Calculated properties

Q: What does DFT (r2SCAN) give for IrNiO₄ in Cmmm?
A: The heat of formation is -0.97 eV atom⁻¹.

Q: What does r²SCAN+rVV10 give for Sc₂AsTe in P6₃/mmc?
A: The heat of formation is -1.57 eV atom⁻¹.

Q: What does r²SCAN+rVV10 give for La₆O₁₆ in C2/m?
A: The heat of formation is -2.56 eV atom⁻¹.

Q: What does DFT (r2SCAN) give for LiNaKP₇ in Pbca?
A: The heat of formation is -0.44 eV atom⁻¹.

Task: estimate the DFT (r2SCAN) result for BiSnZnSr in I4/mmm.
Answer: heat of formation -0.43 eV atom⁻¹

Q: What does DFT (r2SCAN) give for CsCu2Au3 in P6/mmm?
A: The heat of formation is -0.06 eV atom⁻¹.

Q: What does r²SCAN+rVV10 give for Mg2SeS in P-4m2?
A: The heat of formation is -1.54 eV atom⁻¹.

Task: estimate the DFT (r2SCAN) result for CuLa₃As₂Te₂ in Fdd2.
Answer: heat of formation -1.51 eV atom⁻¹

Task: estimate the DFT (r2SCAN) result for Li₄C₄Bi in R3̄m.
Answer: heat of formation -0.23 eV atom⁻¹

Task: estimate the r²SCAN+D4 result for rhombohedral BiI₃.
Answer: heat of formation -0.53 eV atom⁻¹
When it is measured, the formation enthalpy is -150 kJ/mol (298 K).

Task: estimate the DFT (r2SCAN) result for Rh₂CdO₄ in Fd3̄m.
Answer: heat of formation -1.05 eV atom⁻¹

Q: What does DFT (r2SCAN) give for AlMg₂AgS₄ in Pmn2₁?
A: The heat of formation is -1.29 eV atom⁻¹.

Task: estimate the DFT (r2SCAN) result for calcite-type InBO₃ in R3̄c.
Answer: heat of formation -2.29 eV atom⁻¹

Q: What does HSEsol give for Zn₂TaLi₃As₄ in I4̄2m?
A: The heat of formation is -0.45 eV atom⁻¹.

Task: estimate the r²SCAN+rVV10 result for Pd2Bi3 in I4/mmm.
Answer: heat of formation -0.19 eV atom⁻¹

Task: estimate the DFT (r2SCAN) result for 2H-Ag.
Answer: heat of formation 0.01 eV atom⁻¹